{"formula": "tetragonal La-Ag-Mg-In compound LaAgMg4In", "sg": "P4/mmm", "xc": "r²SCAN", "remark": "doubtful: the cell and its end members may not have kept one structure", "mixing energy relative to LaAgIn5 and LaAgMg5 in the P4/mmm structure [meV atom⁻¹]": -113.6}